Relaxed structures from a DFT study of EtCp adsorbed on Ni/Si-terminated NiSi(111) precovered with 1.3 (EtCp) per nm²

They can include metastable forms and reference structures, such as a clean host or a free molecule. Learned potentials proposed many of the starting structures, and made any amorphous part.

A slab (C21H27Ni56Si64), relaxed in rev-vdW-DF2 with the first 68 atoms held:
168
Lattice="12.7812 0 0 -2.3901 12.0786 0 0 0 27.5" pbc="T T F"
Si 12.391 1.375 6
Si 5.402 4.395 6
Si 11.195 7.415 6
Si 4.207 10.434 6
Ni 7.761 0.351 6.214
Ni 0.773 3.371 6.214
Ni 6.566 6.391 6.214
Ni -0.422 9.41 6.214
Si 2.795 2.331 6.349
Si 8.588 5.351 6.349
Si 1.6 8.37 6.349
Si 7.393 11.39 6.349
Si 8.068 2.721 6.425
Si 1.08 5.741 6.425
Si 6.873 8.76 6.425
Si -0.115 11.78 6.425
Ni 10.09 1.681 6.56
Ni 3.102 4.701 6.56
Ni 8.895 7.721 6.56
Ni 1.907 10.74 6.56
Si 5.46 0.657 6.774
Si 11.253 3.677 6.774
Si 4.265 6.697 6.774
Si 10.058 9.716 6.774
Ni 4.741 2.824 7.511
Ni 10.534 5.844 7.511
Ni 3.546 8.863 7.511
Ni 9.339 11.883 7.511
Ni 1.213 1.257 7.78
Ni 7.007 4.277 7.78
Ni 0.018 7.296 7.78
Ni 5.811 10.316 7.78
Si 7.483 0.404 8.517
Si 0.494 3.424 8.517
Si 6.288 6.443 8.517
Si -0.701 9.463 8.517
Ni 8.646 2.4 8.731
Ni 1.658 5.42 8.731
Ni 7.451 8.439 8.731
Ni 0.463 11.459 8.731
Si 10.668 1.36 8.866
Si 3.16 1.75 8.942
Si 3.68 4.379 8.866
Si 8.953 4.77 8.942
Si 9.473 7.399 8.866
Si 1.965 7.789 8.942
Si 2.485 10.419 8.866
Si 7.758 10.809 8.942
Ni 5.182 0.71 9.077
Ni 10.975 3.73 9.077
Ni 3.987 6.749 9.077
Ni 9.78 9.769 9.077
Si 6.345 2.706 9.291
Si -0.643 5.725 9.291
Si 5.15 8.745 9.291
Si -1.838 11.765 9.291
Ni -0.167 1.853 10.028
Ni 5.627 4.873 10.028
Ni -1.362 7.892 10.028
Ni 4.432 10.912 10.028
Ni 9.087 0.286 10.296
Ni 2.099 3.305 10.296
Ni 7.892 6.325 10.296
Ni 0.903 9.345 10.296
Si 8.368 2.453 11.033
Si 1.38 5.472 11.033
Si 7.173 8.492 11.033
Si 0.185 11.512 11.033
Ni 3.732 1.424 11.238
Ni 8.341 10.501 11.241
Ni 9.539 4.465 11.268
Ni 2.546 7.494 11.263
Si 5.728 0.358 11.421
Si 11.549 3.377 11.416
Si 4.526 6.394 11.423
Si 9.829 6.834 11.428
Si 10.339 9.439 11.419
Si 2.857 9.825 11.446
Si 11.045 0.76 11.499
Si 4.045 3.768 11.475
Ni 6.081 2.71 11.566
Ni -0.935 5.748 11.565
Ni 4.883 8.757 11.572
Ni -2.097 11.792 11.601
Si 7.256 4.727 11.72
Si 6.077 10.768 11.725
Si 1.445 1.738 11.773
Si 0.274 7.736 11.762
Ni 0.701 3.906 12.538
Ni 7.638 0.874 12.591
Ni 6.424 6.918 12.596
Ni -0.53 9.914 12.601
Ni 9.944 2.344 12.826
Ni 2.954 5.308 12.847
Ni 8.721 8.37 12.817
Ni 1.735 11.345 12.822
Si 3.407 1.31 13.643
Si 9.132 4.374 13.65
Ni 10.262 6.418 13.629
Si 8.013 10.45 13.639
Ni 11.606 0.427 13.726
Ni 4.621 3.352 13.686
Si 2.213 7.369 13.668
Ni 3.382 9.403 13.651
Ni 6.848 4.688 13.859
Si -0.586 5.308 13.942
Ni -0.134 7.551 13.918
Ni 5.673 10.738 13.859
Ni 1.077 1.739 13.954
Si 6.793 2.484 14.023
Si 11.88 2.817 14.033
Si 5.547 8.537 14.01
Si 10.655 8.704 13.988
Si -1.34 11.601 14.032
Si 3.632 11.718 14.04
Si 4.832 5.683 14.064
Si 9.335 0.622 14.208
Si 2.396 3.545 14.218
Si 8.06 6.683 14.246
Si 1.136 9.609 14.232
C 7.158 1.632 15.732
C 5.877 7.708 15.737
C -1.045 10.686 15.721
C 6.213 0.404 15.837
C 10.779 9.465 15.776
C 8.586 1.055 15.945
C 4.952 6.471 15.855
C 7.309 7.142 15.981
C 0.369 10.076 15.959
H 3.949 6.718 16.234
H 9.786 9.709 16.183
H 5.233 0.645 16.281
H 9.251 1.759 16.472
H 6.94 2.357 16.535
H 4.939 3.558 16.468
H 7.968 7.867 16.489
H 5.634 8.446 16.524
H 7.591 10.495 16.45
H 1.042 10.757 16.506
H -1.281 11.399 16.534
C -1.225 8.443 16.55
C 4.647 11.481 16.592
C 5.74 5.509 16.709
H 2.001 7.871 16.698
C 0.081 8.782 16.683
C 5.954 11.832 16.671
C 7.037 5.888 16.764
H 11.109 7.516 16.915
H 4.234 10.545 16.979
H 0.388 5.998 17.195
C 5.134 4.274 17.295
H 3.033 4.854 17.331
H 7.825 5.325 17.273
C 7.065 11.025 17.273
H 11.02 0.467 17.377
C 1.153 8.026 17.397
H 6.635 10.24 17.916
H 5.866 3.794 17.966
C 3.812 4.513 18.029
C 0.706 6.693 17.988
C 8.101 11.847 18.044
H 1.563 8.681 18.191
H 3.451 3.582 18.491
H 1.521 6.218 18.549
H 8.855 11.188 18.498
H -0.141 6.83 18.677
H 10.021 0.354 18.85
H 3.922 5.27 18.82

A slab (C21H27Ni56Si64), relaxed in rev-vdW-DF2 with the first 68 atoms held:
168
Lattice="12.7812 0 0 -2.3901 12.0786 0 0 0 27.5" pbc="T T F"
Si 12.391 1.375 6
Si 5.402 4.395 6
Si 11.195 7.415 6
Si 4.207 10.434 6
Ni 7.761 0.351 6.214
Ni 0.773 3.371 6.214
Ni 6.566 6.391 6.214
Ni -0.422 9.41 6.214
Si 2.795 2.331 6.349
Si 8.588 5.351 6.349
Si 1.6 8.37 6.349
Si 7.393 11.39 6.349
Si 8.068 2.721 6.425
Si 1.08 5.741 6.425
Si 6.873 8.76 6.425
Si -0.115 11.78 6.425
Ni 10.09 1.681 6.56
Ni 3.102 4.701 6.56
Ni 8.895 7.721 6.56
Ni 1.907 10.74 6.56
Si 5.46 0.657 6.774
Si 11.253 3.677 6.774
Si 4.265 6.697 6.774
Si 10.058 9.716 6.774
Ni 4.741 2.824 7.511
Ni 10.534 5.844 7.511
Ni 3.546 8.863 7.511
Ni 9.339 11.883 7.511
Ni 1.213 1.257 7.78
Ni 7.007 4.277 7.78
Ni 0.018 7.296 7.78
Ni 5.811 10.316 7.78
Si 7.483 0.404 8.517
Si 0.494 3.424 8.517
Si 6.288 6.443 8.517
Si -0.701 9.463 8.517
Ni 8.646 2.4 8.731
Ni 1.658 5.42 8.731
Ni 7.451 8.439 8.731
Ni 0.463 11.459 8.731
Si 10.668 1.36 8.866
Si 3.16 1.75 8.942
Si 3.68 4.379 8.866
Si 8.953 4.77 8.942
Si 9.473 7.399 8.866
Si 1.965 7.789 8.942
Si 2.485 10.419 8.866
Si 7.758 10.809 8.942
Ni 5.182 0.71 9.077
Ni 10.975 3.73 9.077
Ni 3.987 6.749 9.077
Ni 9.78 9.769 9.077
Si 6.345 2.706 9.291
Si -0.643 5.725 9.291
Si 5.15 8.745 9.291
Si -1.838 11.765 9.291
Ni -0.167 1.853 10.028
Ni 5.627 4.873 10.028
Ni -1.362 7.892 10.028
Ni 4.432 10.912 10.028
Ni 9.087 0.286 10.296
Ni 2.099 3.305 10.296
Ni 7.892 6.325 10.296
Ni 0.903 9.345 10.296
Si 8.368 2.453 11.033
Si 1.38 5.472 11.033
Si 7.173 8.492 11.033
Si 0.185 11.512 11.033
Ni 3.732 1.424 11.238
Ni 8.341 10.501 11.241
Ni 9.539 4.464 11.268
Ni 2.545 7.494 11.263
Si 5.728 0.358 11.421
Si 11.549 3.377 11.416
Si 4.525 6.394 11.423
Si 9.83 6.833 11.428
Si 10.34 9.439 11.419
Si 2.857 9.824 11.446
Si 11.045 0.759 11.499
Si 4.045 3.768 11.475
Ni 6.081 2.71 11.566
Ni -0.935 5.748 11.565
Ni 4.883 8.757 11.572
Ni -2.097 11.792 11.601
Si 7.256 4.727 11.72
Si 6.077 10.768 11.725
Si 1.446 1.738 11.773
Si 0.274 7.736 11.763
Ni 0.702 3.905 12.538
Ni 7.638 0.874 12.59
Ni 6.424 6.918 12.596
Ni -0.53 9.914 12.601
Ni 9.944 2.343 12.826
Ni 2.954 5.307 12.847
Ni 8.721 8.37 12.817
Ni 1.736 11.345 12.823
Si 3.407 1.309 13.644
Si 9.132 4.373 13.65
Ni 10.262 6.417 13.629
Si 8.013 10.449 13.639
Ni 11.606 0.427 13.726
Ni 4.621 3.351 13.686
Si 2.213 7.368 13.668
Ni 3.382 9.403 13.652
Ni 6.848 4.687 13.859
Si -0.587 5.307 13.942
Ni -0.134 7.55 13.918
Ni 5.673 10.737 13.858
Ni 1.077 1.739 13.954
Si 6.793 2.484 14.023
Si 11.88 2.816 14.033
Si 5.547 8.536 14.011
Si 10.654 8.703 13.986
Si -1.34 11.6 14.033
Si 3.632 11.717 14.041
Si 4.832 5.682 14.064
Si 9.336 0.621 14.207
Si 2.396 3.544 14.218
Si 8.06 6.682 14.246
Si 1.136 9.608 14.232
C 7.159 1.632 15.732
C 5.877 7.707 15.738
C -1.045 10.684 15.722
C 6.214 0.404 15.838
C 10.778 9.464 15.774
C 8.588 1.055 15.944
C 4.953 6.469 15.856
C 7.31 7.141 15.98
C 0.368 10.071 15.96
H 3.95 6.715 16.236
H 9.785 9.708 16.182
H 5.235 0.646 16.283
H 7.578 10.478 16.447
H 9.253 1.759 16.469
H 6.942 2.357 16.535
H 4.944 3.555 16.466
H 7.969 7.865 16.489
C -1.228 8.438 16.546
H 5.635 8.444 16.526
H 1.042 10.751 16.509
H -1.28 11.396 16.535
C 4.649 11.482 16.594
C 5.741 5.507 16.709
H 1.998 7.863 16.692
C 0.079 8.775 16.678
C 5.957 11.833 16.671
C 7.039 5.886 16.763
H 11.105 7.512 16.908
H 4.237 10.546 16.983
H 0.383 5.988 17.175
H 11.039 0.452 17.33
C 5.137 4.271 17.294
H 3.035 4.846 17.33
H 7.827 5.323 17.271
C 7.069 11.024 17.269
C 1.149 8.014 17.39
H 6.641 10.251 17.929
H 5.87 3.791 17.964
C 3.815 4.506 18.027
C 0.7 6.678 17.973
C 8.124 11.847 18.014
H 1.558 8.665 18.188
H 3.456 3.575 18.489
H 1.513 6.199 18.533
H 8.879 11.186 18.466
H -0.148 6.812 18.662
H 10.062 0.368 18.818
H 3.923 5.264 18.819

A slab (C21H27Ni56Si64), relaxed in rev-vdW-DF2 with the first 68 atoms held:
168
Lattice="12.7812 0 0 -2.3901 12.0786 0 0 0 27.5" pbc="T T F"
Si 12.391 1.375 6
Si 5.402 4.395 6
Si 11.195 7.415 6
Si 4.207 10.434 6
Ni 7.761 0.351 6.214
Ni 0.773 3.371 6.214
Ni 6.566 6.391 6.214
Ni -0.422 9.41 6.214
Si 2.795 2.331 6.349
Si 8.588 5.351 6.349
Si 1.6 8.37 6.349
Si 7.393 11.39 6.349
Si 8.068 2.721 6.425
Si 1.08 5.741 6.425
Si 6.873 8.76 6.425
Si -0.115 11.78 6.425
Ni 10.09 1.681 6.56
Ni 3.102 4.701 6.56
Ni 8.895 7.721 6.56
Ni 1.907 10.74 6.56
Si 5.46 0.657 6.774
Si 11.253 3.677 6.774
Si 4.265 6.697 6.774
Si 10.058 9.716 6.774
Ni 4.741 2.824 7.511
Ni 10.534 5.844 7.511
Ni 3.546 8.863 7.511
Ni 9.339 11.883 7.511
Ni 1.213 1.257 7.78
Ni 7.007 4.277 7.78
Ni 0.018 7.296 7.78
Ni 5.811 10.316 7.78
Si 7.483 0.404 8.517
Si 0.494 3.424 8.517
Si 6.288 6.443 8.517
Si -0.701 9.463 8.517
Ni 8.646 2.4 8.731
Ni 1.658 5.42 8.731
Ni 7.451 8.439 8.731
Ni 0.463 11.459 8.731
Si 10.668 1.36 8.866
Si 3.16 1.75 8.942
Si 3.68 4.379 8.866
Si 8.953 4.77 8.942
Si 9.473 7.399 8.866
Si 1.965 7.789 8.942
Si 2.485 10.419 8.866
Si 7.758 10.809 8.942
Ni 5.182 0.71 9.077
Ni 10.975 3.73 9.077
Ni 3.987 6.749 9.077
Ni 9.78 9.769 9.077
Si 6.345 2.706 9.291
Si -0.643 5.725 9.291
Si 5.15 8.745 9.291
Si -1.838 11.765 9.291
Ni -0.167 1.853 10.028
Ni 5.627 4.873 10.028
Ni -1.362 7.892 10.028
Ni 4.432 10.912 10.028
Ni 9.087 0.286 10.296
Ni 2.099 3.305 10.296
Ni 7.892 6.325 10.296
Ni 0.903 9.345 10.296
Si 8.368 2.453 11.033
Si 1.38 5.472 11.033
Si 7.173 8.492 11.033
Si 0.185 11.512 11.033
Ni 3.744 1.444 11.244
Ni 9.526 4.446 11.235
Ni 2.552 7.486 11.274
Ni 8.334 10.512 11.267
Si 5.745 0.387 11.409
Si 11.043 0.766 11.435
Si 11.528 3.386 11.41
Si 4.561 6.394 11.418
Si 10.316 9.412 11.427
Si 2.842 9.856 11.416
Si 4.057 3.779 11.506
Si 9.835 6.792 11.476
Ni 6.087 2.737 11.603
Ni -0.908 5.736 11.567
Ni 4.855 8.762 11.554
Ni -2.104 11.776 11.57
Si 1.479 1.71 11.726
Si 0.268 7.75 11.72
Si 7.239 4.758 11.776
Si 6.061 10.755 11.795
Ni 6.499 6.924 12.54
Ni 7.652 0.863 12.61
Ni 0.651 3.896 12.591
Ni -0.565 9.939 12.594
Ni 9.929 2.304 12.799
Ni 2.959 5.362 12.831
Ni 1.732 11.39 12.806
Ni 8.749 8.33 12.86
Ni 11.576 0.35 13.639
Si 3.42 1.394 13.644
Si 9.202 4.333 13.642
Ni 3.275 9.434 13.61
Ni 4.614 3.446 13.742
Ni 10.407 6.378 13.684
Si 2.138 7.391 13.655
Si 8.016 10.399 13.664
Ni 1.083 1.681 13.862
Ni -0.144 7.707 13.858
Si 5.221 8.342 13.916
Si 11.82 2.655 14.03
Ni 6.872 4.748 13.959
Si -0.218 5.504 14.015
Si 4.897 5.839 14.033
Ni 5.674 10.595 13.982
Si -1.443 11.557 14.005
Si 3.66 11.727 13.959
Si 6.819 2.527 14.067
Si 10.627 8.7 14.089
Si 9.345 0.595 14.208
Si 2.338 3.654 14.221
Si 8.19 6.56 14.23
Si 1.072 9.706 14.235
C 7.153 1.578 15.744
C 0.133 4.654 15.723
C -1.098 10.745 15.735
C 6.231 0.326 15.765
C 11.988 3.412 15.826
C 8.59 1.009 15.943
C 10.793 9.483 15.88
C 1.569 4.101 15.952
C 0.345 10.217 15.968
H 5.262 0.503 16.258
H 11.003 3.641 16.263
H 9.793 9.7 16.287
H 1.004 10.968 16.437
C 4.689 11.33 16.393
H 3.052 1.554 16.495
H 9.245 1.669 16.535
H 2.22 4.819 16.477
H -0.115 5.382 16.514
H -1.349 11.486 16.518
C 5.986 11.72 16.544
H 6.903 2.263 16.575
C 0.041 2.427 16.594
H 6.646 8.951 16.612
H 8.013 11.089 16.57
C 1.341 2.801 16.686
H 1.967 7.902 16.742
C -1.149 8.567 16.726
H 4.284 10.367 16.707
C 0.137 8.981 16.806
H 12.421 1.486 16.981
H 11.232 7.656 17.176
C 7.111 10.991 17.207
C 2.459 2.024 17.309
H 3.936 3.617 17.549
C 1.295 8.345 17.508
C 6.852 9.523 17.531
H 2.039 1.195 17.903
H 1.898 9.148 17.973
H 7.727 9.072 18.021
H 0.383 6.455 18.128
H 7.364 11.549 18.131
C 3.411 2.868 18.162
H 5.991 9.404 18.206
H 4.176 2.231 18.632
C 0.939 7.299 18.562
H 2.87 3.397 18.961
H 1.848 6.89 19.027
H 0.315 7.736 19.355
